Si(100)-(2×1), with one OH and one H on each dimer, and every OH on the same side of the row, O atom (in COS; bonded to C, and to Si of the surface) of reacted COS (inserted into a surface Si-Si bond), coverage 0.85 per nm²
functional: r2SCAN+rVV10
remark: the surface is metastable, as it has a lower form; other products may be lower
O-C bond distance: 1.33 Å
r(O_ads–Si_surf): 1.68 Å
height above the topmost non-hydrogen atom of the adsorbate-free surface: -0.6 Å